Formula & Space group & Case & Theory & Remark & Result & lab value \\
\hline
GaB5N4P2 & Cm & - & rev-vdW-DF2 & - & crystal density 2.624 g/cm^3; average nearest-neighbour interatomic distance 1.576 Å; a 14.59 Å; b 2.816 Å; unit cell dimension c 9.254 Å; lattice angle β of the conventional cell 126.4 ° & - \\
ReSSe & P-3m1 & - & vdW-DF-cx & - & elastic stiffness constant C33 66.34 GPa; elastic stiffness constant C44 17.17 GPa; Poisson's ratio from the Hill-averaged bulk and shear moduli 0.277 & - \\
ScHfCo2 & P4/mmm & ordered, space group P4/mmm, 67% unlike pairs & PET-OMat-S (machine-learned potential) & - & speed of sound (shear waves, polycrystal) 2.567 km/s; θD from the mean sound velocity 342.0 K & - \\
TaNbAsP & Imm2 & at 10 GPa & DFT (PBE) & - & distance from P to its farthest first-shell neighbor 2.531 Å; relative change in volume ΔV/V0 -4.885 % & - \\
wurtzite MgTe & P63mc & +2% biaxial strain in the (0001) plane, other dimensions held & DFT (PBEsol) & - & calculated minimum direct band gap 2.195 eV & unstrained MgTe (β, wurtzite, P63mc): band gap = 3.49 eV (direct) \\
CuInCl4 & C2/m & - & DFT-LDA & - & effective mass of electrons 0.50 mₑ & - \\
FeTeSe & Pmn21 & -0.75% uniaxial strain along [010] & DFT (PBE) & without LO-TO splitting & highest Γ-point phonon frequency 278 cm^-1 & - \\
SiSn & P63mc & initial structure: P63mc, variant 2 & PET-MAD-S 1.6 (machine-learned potential) & - & formation energy 0.17 eV atom⁻¹ & - \\